| Compound | Case | Theory | Remark | Result |
|---|---|---|---|---|
| *CH3NH → *CH2NH + *H over Mo(110) | - | RPBE//rev-vdW-DF2 | not checked against measurements | reaction energy at infinite separation of the adsorbed species -0.38 eV |
| Ru(0001) (clean surface) | reaction EtSH → SEt* + H* (by S-H scission; EtSH = ethanethiol), 1.01 nm² surface unit cell | optB88-vdW//r2SCAN+rVV10 | not checked against measurements | ΔE, separated reactants → adsorbed products -2.85 eV |
| a-SiO2 slab with 4.1 surface OH per nm² | reaction O-H* + HfI4 → O-HfI3* + HI at a full inhibitor layer of acetic acid (bound by AcOH + OH* → C2H3O2* + H2O; 3.4 per nm²), 1.45 nm² surface unit cell | HSE06-D3(BJ)//r2SCAN+rVV10 | not checked against measurements; one patch of a glass that a learned potential made; the slab has a lower form | ΔE, separated reactants → adsorbed products -1.22 eV; reaction energy including product desorption, relative to the separated reactants -0.66 eV |
| the reaction CH2OH* → CH2* + OH* on Si/Ti-terminated C54-TiSi2(131) (axes a < b < c) | - | r2SCAN+rVV10//rev-vdW-DF2 | not checked against measurements | reaction energy at infinite separation of the adsorbed species -1.63 eV |
| AlH(acac)* → AlH* + acac* on Ir(111) | acac: acetylacetonate | optB88-vdW//rev-vdW-DF2 | this method puts whole depositions too far uphill | reaction energy at infinite separation of the adsorbed species 1.71 eV |